Computed values

At the r2SCAN level, the (100) surface of NbTc (space group Pm-3m) shows a surface formation energy of 3.1 J/m^2.
According to r2SCAN, the (111) surface of TaIr intermetallic (space group P4/mmm, tetragonal) has a surface formation energy of 3.0 J/m^2.